[r²SCAN+rVV10] Ba3OSeS [No. 11]: 5p orbital population per Ba atom (occupied states) = 6.0, Ba 5p-band center vs. VBM (occupied states) = -11.42 eV, 2p orbital population per O atom (occupied states) = 5.4, O 2p-band center vs. VBM (occupied states) = -0.76 eV, 4p orbital population per Se atom (occupied states) = 5.4, Se 4p-band center vs. VBM (occupied states) = -0.68 eV
[r2SCAN] Y-Mg-Ir compound YMgIr [No. 62]: 4d orbital population per Y atom (occupied states) = 2.1, band center ε_4d − EF of occupied Y states = -2.55 eV, 5d orbital population per Ir atom (occupied states) = 8.5, band center ε_5d − EF of occupied Ir states = -2.40 eV
[r2SCAN] Ba3Ag2In4 [C2/m]: 5p orbital population per In atom (occupied states) = 2.6, band center ε_5p − EF of occupied In states = -1.59 eV
[r²SCAN+rVV10] Pb3Sn4S8 [C2/m]: 6s orbital population per Pb atom (occupied states) = 1.9, band center ε_6s − EF of occupied Pb states = -7.79 eV, 6p orbital population per Pb atom (occupied states) = 1.5, 5s orbital population per Sn atom (occupied states) = 1.7, band center ε_5s − EF of occupied Sn states = -6.48 eV, 5p orbital population per Sn atom (occupied states) = 1.7
[r2SCAN] Ca-Au-Ga compound Ca2Au5Ga3 [No. 36]: 5d orbital population per Au atom (occupied states) = 9.7, band center ε_5d − EF of occupied Au states = -4.88 eV, 4s orbital population per Ga atom (occupied states) = 1.5, band center ε_4s − EF of occupied Ga states = -6.43 eV, 4p orbital population per Ga atom (occupied states) = 2.6, band center ε_4p − EF of occupied Ga states = -3.28 eV
[r²SCAN+rVV10] C8H16HgN6S2 [No. 15]: 1s orbital population per H atom (occupied states) = 0.6, H 1s-band center vs. VBM (occupied states) = -5.42 eV, 3p orbital population per S atom (occupied states) = 4.5, S 3p-band center vs. VBM (occupied states) = -1.28 eV
[r2SCAN] rubidium protactinium neptunium oxide Rb2PaNpO6 [No. 123]: 4p orbital population per Rb atom (occupied states) = 5.9, Rb 4p-band center vs. VBM (occupied states) = -10.66 eV, 6d orbital population per Pa atom (occupied states) = 1.6, Pa 6d-band center vs. VBM (occupied states) = -4.66 eV, 5f orbital population per Pa atom (occupied states) = 1.5, Pa 5f-band center vs. VBM (occupied states) = -3.52 eV
[r2SCAN] barium germanide Ba3Ge4 [No. 65]: 5p orbital population per Ba atom (occupied states) = 6.0, Ba 5p-band center vs. VBM (occupied states) = -13.98 eV, 4s orbital population per Ge atom (occupied states) = 1.6, Ge 4s-band center vs. VBM (occupied states) = -7.99 eV, 4p orbital population per Ge atom (occupied states) = 3.3, Ge 4p-band center vs. VBM (occupied states) = -2.31 eV